First-principles data

DFT-r2SCAN run on wurtzite AlN:Zr with 6.25% cation-site substitution and 2.08% of cation sites vacant for charge compensation, (0001) film at 0% biaxial strain, one quasi-random Al44Zr3N48 cell (remark: not checked against measurements) finished: lattice parameter a = 3.153 angstrom, lattice parameter c = 4.965 angstrom
DFT-r2SCAN run on A15 Mo₃Ir (remark: the lattice has imaginary phonons at 295 K in one or more functionals) finished: lattice parameter a = 4.9676 angstrom [observed: a = 4.972 Å (Cr3Si type)]
DFT-r2SCAN run on cubic (zinc blende) Al₀.₆₇Sc₀.₃₃N with 6.25 cation% substitutional Be and compensating N vacancies (2.08% of N sites), stress-free, one quasi-random Al29Sc16Be3N47 cell (remark: not checked against measurements) finished: lattice parameter a = 4.515 angstrom
DFT-r2SCAN run on RhSn2 in I4/mcm finished: lattice parameter a = 6.433 angstrom, c = 5.716 angstrom [observed: a = 6.4, c = 5.64 Å (C16, above 500 C form)]
DFT (LDA) run on wurtzite AlN with 4.17% Sr and 4.17% Hf on the cation sublattice, stress-free, one quasi-random Al44Sr2Hf2N48 cell (remark: not checked against measurements) finished: lattice parameter a = 3.144 angstrom, lattice parameter c = 4.989 angstrom
DFT-r2SCAN run on wurtzite-type ZnO with beryllium substituted on 50% of the cation sites, stress-free, one quasi-random Zn24Be24O48 cell (remark: not checked against measurements) finished: lattice parameter a = 2.967 angstrom, lattice parameter c = 4.791 angstrom
DFT (LDA) run on wurtzite AlN with 16.7% Mg and 8.33% Ta on the cation sublattice, (0001) film at -3% biaxial strain, one quasi-random Al36Mg8Ta4N48 cell (remark: not checked against measurements) finished: lattice parameter a = 3.068 angstrom, lattice parameter c = 5.104 angstrom
DFT (LDA) run on Ba₃Ti₂O₇ (Ruddlesden-Popper), stress-free, space group Fmm2, the ideal Ruddlesden-Popper cell's axes a ≤ b (remark: this method missed its lab check) finished: lattice parameter a = 3.947 angstrom, lattice parameter b = 3.947 angstrom, c = 20.956 angstrom, formula-unit volume = 163.25 Å^3